First-principles data

Task: estimate the optB88-vdW//rev-vdW-DF2 result for bond scission CH3* → CH2* + H* on Al/Sc-terminated Al3Sc(111) bearing 8.6 coadsorbed CH3 per nm² (1.16 nm² cell) (remark: the same calculation in rev-vdW-DF2 missed its lab check on clean surfaces' barriers).
Answer: barrier height from the adsorbed reactant to the transition state 1.15 eV, activation barrier for the back reaction starting from separately adsorbed products 1.37 eV and transition-state energy relative to that on the clean surface, both referenced to the gas phase 0.83 eV

Task: estimate the detailed balance with unit sticking on optB88-vdW//rev-vdW-DF2 result for CH3CH(CH3)NCHCH3(ads) on Ni2Al3(10-11) with Al termination (remark: the same calculation in rev-vdW-DF2 missed its lab check on binding energies).
Answer: log10 of the desorption rate constant in s⁻¹ at 200 °C -5.7, log10 of the desorption rate constant in s⁻¹ at 300 °C -1.5 and log10 of the desorption rate constant in s⁻¹ at 400 °C 1.5